Computed values

DFT-r2SCAN run on CoMn [Pm-3m], +2.4% biaxial strain in the (110) plane finished: cell volume per atom = 11.8 Å^3/atom
DFT-PBEsol run on PdPt3 [I4/mmm] finished: calculated band gap = 0.00 eV